Formula  Symmetry  System  Method  DOS within ~0.4 eV of E<sub>F</sub> [states/eV per atom]
C4 Hf2 Nb1 V1  P-1  Cl-for-C substitution (Cl<sub>C</sub>) (next to 3 Hf, 1 Nb and 2 V), 1/16 substitution  r²SCAN+SOC  0.291